Q: What does HSE06 give for a (010) slab of Ni3Si4 in C2/m (5.4 Å thin film)?
A: The computed band gap is 0.00 eV.

Q: What does LDA give for Al substituting for Ga in Ti5IrGa2 in I4/mmm (25% Al)?
A: The density of states within about 0.4 eV of the Fermi level is 0.875 states/eV per atom.

Task: estimate the r2SCAN result for Ga replacing Au in RhNiAuIn in F-43m (substitution level 1/8).
Answer: lattice constant a 6.244 Å, mean distance from the doped site to its 8 nearest neighbours 2.560 Å and change in volume per atom -0.715 %

Q: What does PBEsol give for BaSn2Te3 in P-1 (remark: without LO-TO splitting)?
A: The top optical phonon is 147 cm-1.

Task: estimate the rVV10 result for Sb substituting for Se in Hf3S4SeTe in Cm (1 in 4).
Answer: density of states within about 0.4 eV of the Fermi level 0.203 states/eV per atom

Task: estimate the PBEsol result for FrRbK2Br2Cl2 in P2/m.
Answer: static permittivity 6.5

Q: What does r2SCAN give for Cu replacing Co in ZrCoZn4 in Pmma (25% Cu-doped)?
A: The density of states within about 0.4 eV of the Fermi level is 0.450 states/eV per atom.

Q: What does N12 give for a neutral missing Hf atom (site 3 of 3) in Hf5Cu3 in P4/mmm (Hf-rich limit, 32-atom supercell) (remark: doubtful: it includes the strain energy of another functional's geometry)?
A: The defect formation energy is 3.61 eV.

Task: estimate the SCAN+rVV10 result for a (100) slab of Sc2ZrIn in I-4m2 (8.7 Å thin film).
Answer: work function 3.61 eV

Task: estimate the PBEsol result for a neutral missing N atom (next to 3 Al and 1 Ga) in GaAl2N2As in P1 (24-atom simulation cell, with respect to the elemental phases).
Answer: defect formation energy 3.75 eV

Task: estimate the HSE06 result for Ti replacing Bi in bismuth indate in R3c (substitution level 1/8).
Answer: computed gap between filled and empty levels 2.507 eV, net spin moment of the cell 1 μB and largest spin moment on one atom 0.803 μB

Q: What does PBEsol give for Sb replacing Sn in Nb6IrSn in Pm-3 (substitution level 1/4)?
A: The substitution energy is -0.08 eV.

Task: estimate the r2SCAN result for Co2AlSi2 in C2/m.
Answer: density of states within about 0.4 eV of the Fermi level 0.319 states/eV per atom

Q: What does BLYP give for Mn3Ge in I4/mmm?
A: The density of states within about 0.4 eV of the Fermi level is 0.736 states/eV per atom, the spin polarisation near the Fermi level is -37.33 % and the largest spin moment on one atom is 2.558 μB.
Measurements on Mn3Ge (I4/mmm) find an ordered moment of 1.9 μB (D0_22, for Mn, 298 K, composition Mn3.4Ge, site II).

Q: What does r2SCAN+rVV10 give for Bi replacing Sb (site 4 of 4) in Ga5AlAs2Sb4 in Pmm2 (substitution level 1/8)?
A: The computed widest gap near the Fermi level is 0.481 eV and the computed gap between filled and empty levels is 0.481 eV.

Q: What does HSE06 give for Cr replacing Si in wadsleyite (magnesium orthosilicate) (substitution level 1/4)?
A: The lattice constant a is 5.725 Å, the lattice constant b is 11.54 Å, the lattice constant c is 8.285 Å, the mean distance from the doped site to its 4 nearest neighbours is 1.775 Å and the change in volume per atom is 1.935 %.

Task: estimate the r2SCAN result for SrPb2Te3 in Immm.
Answer: shear modulus (Hill average) 22.57 GPa, Young's modulus (Hill average) 56.88 GPa, Poisson's ratio (Hill average) 0.260, longitudinal speed of sound in a polycrystal 3.198 km/s, transverse speed of sound in a polycrystal 1.822 km/s and elastic Debye temperature 182.6 K

Q: What does r2SCAN give for As substituting for C in Al2CS in P-4m2 (1 in 8) (remark: doubtful)?
A: The substitution energy is -0.02 eV.

Task: estimate the PBEsol result for CdLaPd in P-62m.
Answer: density of states within about 0.4 eV of the Fermi level 0.680 states/eV per atom

Task: estimate the HSE06 result for a (100) slab of CdZn4S2Se3 in Imm2 (5.9 Å thin film).
Answer: ionization energy 6.30 eV

Q: What does PBEsol give for GeC7 in Cm?
A: The energy of formation is 0.69 eV/atom.

Q: What does WC give for a (010) slab of CsNa2F3 in Immm (6.9 Å thin film)?
A: The ionization energy is 5.84 eV.

Task: estimate the r2SCAN result for the (100) surface of Zr2InAl in I-4m2 (10.4 Å film).
Answer: surface energy 1.69 J/m2

Task: estimate the evGW@r2SCAN result for a neutral Zn-on-Hg antisite defect (site 1 of 2) in ordered Hg0.5Zn0.5Se in P1 (simulation box of 32 atoms).
Answer: computed widest gap near the Fermi level 0.754 eV and computed gap between filled and empty levels 0.754 eV